First-principles data

At the PBEsol+SOC level, Ni5Au3 (Cmmm) shows an average DOS within approximately ±0.2 eV of the Fermi level of 1.603 states/eV per atom, a highest spin moment of any atom of 0.464 μ_B and a max. abs. orbital moment on a single atom of 0.052 μ_B. According to PBE0, In$_{3}$GaSe$_{3}$S (R3m, No. 160) (under +3.6% shear between [11$\bar{2}$0] and [0001]) has a calculated E$_{gap}$ of 1.8 eV. According to DFT (PBEsol), Y$_{2}$FeAu (P4/mmm, No. 123) (+1.5% (001) biaxial strain, out-of-plane dimension fixed) has an average DOS within approximately ±0.2 eV of the Fermi level of 1.117 states/eV per atom, a mean Fermi velocity ⟨v$_{F}$⟩ of 3.178 10⁵ m/s, a DOS spin polarization near E$_{F}$ of -38.35 %, a highest spin moment of any atom of 1.805 μ_B, an orbital moment of the most magnetic element of 0.063 μ_B and a mean in-plane stress (negative in compression) of 2.090 GPa. At the DFT (LDA) level, Ga2Al2N3P (R3m) (-0.5% biaxial strain in the (0001) plane) shows an average DOS within approximately ±0.2 eV of the Fermi level of 0.099 states/eV per atom. According to optPBE-vdW, Cu$_{2}$HgSiS$_{2}$TeSe (P1, No. 1) ((001) biaxial strain, ε = -1.5%) (remark: doubtful) has a hole conductivity effective mass (directional harmonic mean) of 0.673 mₑ. According to rVV10, Sn$_{2}$CdO$_{2}$I$_{2}$ (C2/m, No. 12) (remark: doubtful) has a m$_{e}$* of 0.39 mₑ. According to DFT (PBEsol), Cd$_{3}$SbCl$_{3}$ (Pm, No. 6) has a volume per atom of 33 Å³/atom. According to hybrid DFT (HSE06), TaMoN (P4/nmm, No. 129) (ε_[001] = +2%, uniaxial) has an average DOS within approximately ±0.2 eV of the Fermi level of 0.182 states/eV per atom.